Computed values

HgMg2S2Se (P3m1), Bi substituting for Se (BiSe), 1 out of 4 by TPSS (remark: doubtful: the moment doesn't fit the electron count, so bands are partly filled on this k-mesh) → M_tot per cell 0.556 μB, largest local spin magnetic moment μ_spin 0.177 μB
NaSi2N3 (Cm), neutral vacant Na site (VNa), 36-atom supercell by r²SCAN (remark: doubtful) → M_tot per cell 0.481 μB, largest local spin magnetic moment μ_spin 0.092 μB
beta-Li3Sb, neutral H interstitial (H_i), 32-atom supercell by LDA (remark: doubtful) → M_tot per cell 0.002 μB, largest local spin magnetic moment μ_spin 0.001 μB
Mg2NCl (R-3m), neutral vacant Mg site (VMg), 28-atom supercell by PBEsol → M_tot per cell 2 μB, largest local spin magnetic moment μ_spin 0.300 μB
CrCuO2 (C2/m), neutral Cr on the Cu site (CrCu), 32-atom supercell by PW91 → M_tot per cell 5 μB, largest local spin magnetic moment μ_spin 3.884 μB
tetragonal rutile SnO2, P substituting for O (PO), 1-in-16 doping, with +2% equibiaxial strain parallel to (001) by LDA → M_tot per cell 0.926 μB, largest local spin magnetic moment μ_spin 0.575 μB
TiO2-II (Pbcn), Ga substituting for Ti, 12.5% Ga by PBEsol+U → M_tot per cell 0.990 μB, largest local spin magnetic moment μ_spin 0.193 μB
AlN (R-3m), neutral vacant Al site (VAl), 32-atom supercell at +0.8% (111) epitaxial strain by r²SCAN (remark: doubtful: the moment doesn't fit the electron count, so bands are partly filled on this k-mesh) → M_tot per cell 2.344 μB, largest local spin magnetic moment μ_spin 0.166 μB
BiSbSTe2, P substituting for Te (PTe) (next to 2 Bi and 1 Sb) in a sheet, P doping level: 12.5% by HSE06 (remark: doubtful) → M_tot per cell 0.500 μB, largest local spin magnetic moment μ_spin 0.064 μB
HfZrO4 (P-4m2), neutral Zr vacancy, 24-atom cell by LDA → M_tot per cell 4 μB, largest local spin magnetic moment μ_spin 0.526 μB
GaInSe2, Pb substituting for In (PbIn) in a sheet, 1 out of 9 by r²SCAN (remark: doubtful) → M_tot per cell 1 μB
TiS3 (P21/m), Cl substituting for S (site 3 of 3), under +0.75% of biaxial strain in the (001) plane, 4.17% Cl by PBE+D3(BJ) (remark: doubtful) → M_tot per cell 0.333 μB, largest local spin magnetic moment μ_spin 0.084 μB
MnCs2F6 (Fm-3m), neutral vacant F site (VF), 36-atom supercell by PBE+U → M_tot per cell 13 μB, largest local spin magnetic moment μ_spin 3.699 μB
AlGa3As4 (P3m1), neutral vacant As site (VAs) (site 1 of 4), 32-atom supercell by PBEsol (remark: doubtful: the moment doesn't fit the electron count, so bands are partly filled on this k-mesh) → M_tot per cell 0.667 μB, largest local spin magnetic moment μ_spin 0.044 μB
TiHfSr2O6 (I4/m), F substituting for O (FO) (6-fold site), 1 out of 18 by PBE (remark: doubtful) → M_tot per cell 0.129 μB, largest local spin magnetic moment μ_spin 0.065 μB
K3As (P63/mmc), Se substituting for As (SeAs), 1 out of 6 by HSE06 (remark: doubtful) → M_tot per cell 1 μB